crystal  symmetry  system  method  remark  result
two-atom system of uncharged Mg and As in free space  -  positive sign corresponds to δ+ on As, lowest electronic state obtained  scalar-relativistic r²SCAN  -  μ at 0.2 Å separation -0.32 D; μ at 0.25 Å separation -0.71 D; μ at 0.3 Å separation -0.15 D; μ at 0.35 Å separation 0.48 D; μ at 0.4 Å separation 0.66 D; μ at 0.45 Å separation 0.83 D
α-cristobalite SiO2(101) surface with 4.9 single silanol groups per nm²  -  C atom (in C6H21HfN3O4Ta; bonded to 3 H and N; one of 6 alike) of the adsorbed product of the step Ta-O-H* + Hf(NMe2)4 → Ta-O-Hf(NMe2)3* + HNMe2 (earlier: TaCl5 binds at O-H and loses Cl as HCl, then H2O replaces the grafted group's Cl with OH, releasing HCl (four times)), coverage 0.61 × 10¹⁴ cm⁻²  r²SCAN+rVV10  the product may have lower forms  C-H bond distance 1.10 Å; C-N bond distance 1.45 Å; height along the surface normal, measured from the adsorbate-free slab's topmost heavy atom 1.1 Å
CHCCCH2CHCO adsorbed on Rh(211)  -  -  rev-vdW-DF2  this method missed its lab check  formation energy relative to CH4(g), H2O(g) and H2(g) 5.91 eV
gas-phase ion-pair formation e⁻ + InCl2(OEt) → InCl(OEt)⁺ + Cl⁻ + e⁻  -  -  B2GP-PLYP-D3(BJ)//ωB97X-D3(BJ)  not checked against measurements  minimum energy thermochemically required for the reaction at 0 K 7.69 eV
bare Ru(0001)  -  reaction HfCp(NMe2)3 → C11H22HfN3* + H* (by C-H scission; HfCp(NMe2)3 = (cyclopentadienyl)tris(dimethylamido)hafnium) at a full inhibitor layer of acetylacetone (enol) (bound by Hacac → C5H7O2* + ½ H2; 2.5 per nm²), less one molecule per cell,, 1.57 nm² cell, gas at 10 Pa  transition-state theory on r²SCAN+rVV10  not checked against measurements; with estimated vibrations  log10 of the forward prefactor in s⁻¹ at 250 °C, with the adsorbed state as the initial state 8.4; log10 k_fwd (k_fwd in s⁻¹, adsorbed reactant) at 250 °C 4.2
Σ = 5 (670)/(9-20) asymmetrical tilt boundary about [001] in face-centred cubic Al  -  -  DFT (PBEsol)  the same calculation in r2SCAN missed its lab check  E_GB 0.598 J/m^2
rhombohedral Sb2Te3  R-3m  C incorporated on the Te sublattice, 6c site, 3-fold coordinated by antimony, average site–Sb distance 3.00 Å  r²SCAN+rVV10 with HSE06 band edges + a hydrogenic model with r²SCAN's band mass  an unsure finite-size correction; spin-orbit coupling matters here, and is left out; this method missed its lab check  (0/-) thermodynamic transition level above the valence band edge 0.00 eV; (0/-) thermodynamic transition level below the conduction band edge 0.43 eV; (-/2-) thermodynamic transition level above the valence band edge 0.00 eV; (-/2-) thermodynamic transition level below the conduction band edge 0.43 eV
Au (single atom) / free-standing pristine 1L 1T-ZrS2  -  -  HSE06+rVV10 on r²SCAN+rVV10 geometries  not checked against measurements  E_b for penetration through the sheet, from the landing site 2.08 eV
zinc-blende GaP  -  P antisite on the Ga site, in the q = 0 charge state  DFT (r2SCAN)  such values missed their lab check, which had only other elements  defect-induced change in the 2p binding energy of one phosphorus atom 0.6 Å from the center of the defect (initial-state model, relative to the perfect crystal) 1.31 eV; P 2p core-electron binding energy shift ΔCEBE referenced to defect-free bulk (initial-state model, mean of 3 atoms at a distance of 2.2 Å from the defect centre) 0.64 eV; defect-induced change in the 2p binding energy of one phosphorus atom 2.8 Å from the center of the defect (initial-state model, relative to the perfect crystal) -0.87 eV; Ga 2p core-electron binding energy shift ΔCEBE referenced to defect-free bulk (initial-state model, mean of 3 atoms at a distance of 3.4 Å from the defect centre) 0.00 eV; Ga 2p core-electron binding energy shift ΔCEBE referenced to defect-free bulk (initial-state model, mean of 2 atoms at a distance of 3.9 Å from the defect centre) 0.20 eV; P 2p core-electron binding energy shift ΔCEBE referenced to defect-free bulk (initial-state model, mean of 3 atoms at a distance of 4.0 Å from the defect centre) 0.02 eV
one added water molecule (whole or as two hydroxyls) in amorphous In-Ga oxide (In:Ga = 2:1)  -  at a site beside a void where it rests at charge 0 as two hydroxyls, with O bonded to Ga at 1.88 Å, Ga at 1.98 Å, and O bonded to In at 2.14 Å, In at 2.20 Å  DFT (r2SCAN)  a learned potential made the glass; not checked against measurements, and a related check on crystals missed; one site in one model  energy change on splitting the molecule into two hydroxyl groups -0.17 eV
a free-standing (010) film of 6 cation layers cut from monoclinic (P21/c) Hf0.5Zr0.5O2  -  Hf and Zr in alternate planes, with 4 H2O taken up on each face per 27 Å² cell  r²SCAN+rVV10  not checked against measurements; some molecules are loosely bound and turn easily; sensitive to the arrangement of H; the k-mesh can miss a band edge  electron affinity from the bulk band edge for the surface with the higher vacuum level 2.55 eV; electron affinity (EA) based on the bulk conduction band edge, on the side where the vacuum level is lower 1.37 eV
polar orthorhombic (Pca21) Hf0.5Zr0.5O2 with La on 6.25% of the cation sites and compensating vacancies on 1.56% of the O sites  -  (111) film at +1% biaxial strain, one quasi-random Hf15Zr15La2O63 cell, single domain, axis 1 the long one and 3 along the polarization as counted from fluorite  r²SCAN+rVV10  not checked against measurements  d33,f (clamped film, out-of-plane) -2.82 pm/V